Calculated properties

| Crystal | Space group | Case | Functional | Result |
|---|---|---|---|---|
| Ba2ZrTiO6 (barium zirconium titanium oxide) | P4/mmm | +2% axial strain along [001] at fixed cross-section | DFT (r2SCAN) | energy relative to the unstrained cell 4.629 meV/atom; uniaxial stress, positive in tension 5.681 GPa |
| Mo2STe3 | P-3m1 | under biaxial strain of -2.25% in the (0001) plane | rev-vdW-DF2 | energy relative to the unstrained cell 13.38 meV/atom; mean in-plane stress, positive in tension -4.123 GPa |